compound	case	method	remark	result
gaseous SnMe3Ph	name: trimethyl(phenyl)tin	ωB97M-V without VV10//ωB97X-D3(BJ)	not checked against measurements	mean static electronic polarizability 22.1 Å³
isolated neutral Kr–Ta atom pair	zero of energy at infinitely separated atoms, lowest electronic state obtained	scalar-relativistic MP2	not checked against measurements	interaction energy (0.6 Å apart) 1623.8 eV; interaction energy (0.7 Å apart) 910.0 eV; interaction energy (0.8 Å apart) 545.3 eV; interaction energy (0.9 Å apart) 340.2 eV; interaction energy (1 Å apart) 217.4 eV
gas-phase reaction Rh(dmap)3 + NH3 → Rh(NH2)(dmap)2 + Hdmap	dmap: 1-dimethylamino-2-propoxo	PBE0-D3(BJ)	not checked against measurements	reaction enthalpy at 298 K 58.8 kJ/mol; reaction entropy at 298 K and 1 bar 94 J/(mol K)
low-density a-InGaZnO₄ model with ρ = 5.53 g·cm⁻³	O atom (bonded to 1 In, 1 Ga and 1 Zn at 1.84 to 2.06 Å), defect-free, melt-quenched sample 5	r²SCAN	such values missed their lab check; a learned potential made the glass	quadrupole coupling C_Q of ¹⁷O 4.98 MHz; field-gradient asymmetry η 0.50
clean NiAl(110) slab	C atom (bonded to 3 H and Si; one of 3 alike) of intact adsorbed SiMe3F, 1.08 nm⁻² coverage	r2SCAN+rVV10	-	bond length C-H 1.09 Å; bond length C-Si 1.85 Å; height above the adsorbate-free surface's top heavy atom 3.7 Å
wurtzite-structure Al₀.₇₅Sc₀.₂₅N with 2.08% of its cation sites occupied by B	zero pressure, one Al₃₅Sc₁₂BN₄₈ SQS	r²SCAN	not checked against measurements	lattice constant a 3.214 Å; lattice constant c 4.988 Å
clean silicon (001) surface with a 2×1 reconstruction	reaction Si3H8(g) → SiH(SiH3)2* + H* (dissociative adsorption) at neighbouring atoms of two dimers in one row (bare Ge and bare Ge), lateral cell area of 2.36 nm²	r2SCAN+rVV10	-	zero-point correction to the activation barrier (from the adsorbed state) -0.09 eV; zero-point correction to the transition-state energy (relative to the separated reactants) -0.07 eV; zero-point correction to the adsorption energy before reaction 0.02 eV
appearance of Cl⁺ from gaseous CuClBr under electron impact (co-products: CuBr + 2 e⁻)	-	r2SCAN-D4//ωB97X-D3(BJ)	not checked against measurements; the double hybrid and the other functionals disagree	thermochemical threshold energy at 0 K 16.25 eV
Si	complex formed by the Si self-interstitial and a substitutional In atom, charge 0, spin 1/2, about Cs symmetry, nucleus: Si with 6 Si at 2.46 to 2.80 Å and 1 In at 2.52 Å, part of the defect and with the most spin	r2SCAN on HSE06 geometries	probably depends on the cell's size; the isotropic part lacks core polarization	isotropic ²⁹Si hyperfine coupling a -36.9 MHz; axial ²⁹Si hyperfine coupling b (A∥ = a + 2b) -19.0 MHz
fluorinated β-Ga2O3(010), with 2.9 terminal F and 8.7 bridging F per nm²	band of the Ga-F stretch of F bonded to Ga (4 modes per cell), A_cell = 1.4 nm²	GGA-PBEsol	not checked against measurements	infrared intensity (per cell, field normal to the surface) 120 km/mol
elementary step CNH* → CN* + H* on the Ni-terminated (100) surface of δ-Ni₂Si (axes b < a < c)	-	harmonic transition-state theory on r2SCAN+rVV10//rev-vdW-DF2	the same calculation in rev-vdW-DF2 missed its lab check on barriers	log10 of the forward rate constant in s⁻¹ (200 °C) 5.2; log10 of the forward rate constant in s⁻¹ (300 °C) 6.6; log10 of the forward rate constant in s⁻¹ (400 °C) 7.6; log10 of the backward rate constant in s⁻¹ (300 °C, per site at unit coverages) 4.2
4-layer stack of BN in Ab Bc Cb Ba stacking	anion positions in capital letters, lowest atomic plane first	rev-vdW-DF2	not checked against measurements	theoretical band gap 4.13 eV
hydroxylated m-ZrO₂(1̄11) with 4.5 bridging OH groups per nm²	reaction O-H* + Hf(NMe2)4 → O-Hf(NMe2)3* + HNMe2 (first ligand exchange), lateral cell area of 1.33 nm²	HSE06-D3(BJ)//r2SCAN+rVV10	not checked against measurements	adsorption energy before reaction (negative if bound) -3.18 eV; reaction energy (from the separated reactants to the separated products) -3.16 eV; reaction energy (from the separated reactants to the separated products, at the best site found) -3.50 eV; reaction energy (from the separated reactants to the adsorbed products, before desorption) -3.71 eV; desorption energy of the gaseous product 0.55 eV
TiN(111) capped with a complete NH layer in place of the next N layer	reaction N-H* + RuO4 → N-RuO3(OH)*, slab cell with a surface area of 0.93 nm²	optB88-vdW//r2SCAN+rVV10	r2SCAN+rVV10 missed its lab check on barriers; a structure isn't fully relaxed; includes a rearrangement of the surface	activation barrier (from the adsorbed state) 0.76 eV
sapphire (Al₂O₃)	S dopant on an O site, charge 0, atom: Al with 5 O at 1.80 to 2.07 Å and 1 S at 2.10 Å, 2.1 Å from the defect	HSE06 ΔSCF on r2SCAN geometries	such values missed their lab check, which had only other elements	core-level Al 2p binding-energy shift (relative to the perfect crystal) -0.50 eV
amorphous In-Ga-Zn oxide (In:Ga:Zn = 1:1:4)	O atom (bonded to 1 Ga and 3 Zn; 3.08 Å from the defect) at an O vacancy holding one H (charge +1; as H on metal; the missing O was bonded to 1 Ga and 2 Zn; nearest metals Ga at 1.7 Å, Zn at 1.9 Å, Zn at 2.9 Å, Ga at 3.4 Å and Zn at 3.4 Å)	r²SCAN	not checked against measurements; a learned potential made the glass; without the cell's charged background, about 0.2 eV higher per unit of positive charge; with the core hole its sign may differ	initial-state O 1s binding-energy shift (relative to its element's mean in the defect-free film) 0.41 eV; initial-state O 1s binding-energy shift (relative to the same atom without the defect) 0.14 eV